Computed values

wurtzite ZnO (10-10) slab model (space group P63mc, 3 cation layers, no substrate), uncovered surfaces
functional: r2SCAN+rVV10
remark: not checked against measurements
mean bond length of surface oxygen with 3 cation neighbours: 1.88 Å
average Bader charge on surface O atoms bonded to 3 cations: -1.22 e
mean bond length of surface oxygen with 4 cation neighbours: 1.96 Å
average Bader charge on surface O atoms bonded to 4 cations: -1.25 e